{"formula": "Ni8Ru", "sg": "#139", "case": "H_i center", "xc": "r²SCAN", "binding energy (BE) of one additional H atom [eV]": -0.21, "relaxation volume of one H interstitial [Å3]": 2.0, "difference in total cell magnetic moment (with minus without one interstitial H atom) [Bohr magnetons]": -0.39, "net moment loss −ΔM on addition of one H atom [Bohr magnetons]": 0.39}
{"formula": "CScV", "sg": "#12", "case": "H_i center", "xc": "r²SCAN", "binding energy (BE) of one additional H atom [eV]": 1.04, "relaxation volume of one H interstitial [Å3]": 1.5, "difference in total cell magnetic moment (with minus without one interstitial H atom) [Bohr magnetons]": 0.00}
{"formula": "ordered NiGe0.25Si1.75", "sg": "#215", "case": "H_i center", "xc": "r²SCAN", "binding energy (BE) of one additional H atom [eV]": -1.67, "relaxation volume of one H interstitial [Å3]": 2.4, "difference in total cell magnetic moment (with minus without one interstitial H atom) [Bohr magnetons]": 0.00}
{"formula": "LiN3Ta2", "sg": "#12", "case": "H_i center", "xc": "r²SCAN", "binding energy (BE) of one additional H atom [eV]": -0.58, "relaxation volume of one H interstitial [Å3]": 5.8, "difference in total cell magnetic moment (with minus without one interstitial H atom) [Bohr magnetons]": 0.00}
{"formula": "InNi3Sb2Zr3", "sg": "#44", "case": "H_i center", "xc": "DFT-LDA", "binding energy (BE) of one additional H atom [eV]": -0.08, "relaxation volume of one H interstitial [Å3]": 1.4, "difference in total cell magnetic moment (with minus without one interstitial H atom) [Bohr magnetons]": 0.00}
{"formula": "Al8BeO16Zn3", "sg": "#122", "case": "H_i center", "xc": "r²SCAN", "binding energy (BE) of one additional H atom [eV]": -3.08, "relaxation volume of one H interstitial [Å3]": 3.1, "difference in total cell magnetic moment (with minus without one interstitial H atom) [Bohr magnetons]": 1}
{"formula": "ordered Hf0.75Zr0.25N", "sg": "#221", "case": "H_i center", "xc": "r²SCAN", "remark": "sensitive to the k-mesh", "binding energy (BE) of one additional H atom [eV]": -1.46}
{"formula": "Ta3VC4", "sg": "Pm-3m", "case": "interstitial H", "xc": "r²SCAN", "remark": "in a cell of 16 atoms", "binding energy (BE) of one additional H atom [eV]": -1.71, "relaxation volume of one H interstitial [Å3]": 3.2}
{"formula": "KMo6N9", "sg": "#189", "case": "H_i center", "xc": "r²SCAN", "remark": "in a cell of 16 atoms", "binding energy (BE) of one additional H atom [eV]": 1.34, "relaxation volume of one H interstitial [Å3]": 0.7}
{"formula": "LiScTe2", "sg": "#164", "case": "H_i center", "xc": "r²SCAN", "binding energy (BE) of one additional H atom [eV]": -1.64, "relaxation volume of one H interstitial [Å3]": -3.8, "difference in total cell magnetic moment (with minus without one interstitial H atom) [Bohr magnetons]": 0.00}
{"formula": "ordered Ba0.5Sr0.5Bi3", "sg": "#123", "case": "H_i center", "xc": "r2SCAN+rVV10", "remark": "in a cell of 8 atoms", "binding energy (BE) of one additional H atom [eV]": -0.62, "relaxation volume of one H interstitial [Å3]": 6.4}
{"formula": "hexagonal zirconium ruthenium phosphide", "case": "H_i center", "xc": "r²SCAN", "binding energy (BE) of one additional H atom [eV]": -0.46, "relaxation volume of one H interstitial [Å3]": 3.8, "difference in total cell magnetic moment (with minus without one interstitial H atom) [Bohr magnetons]": 0.00}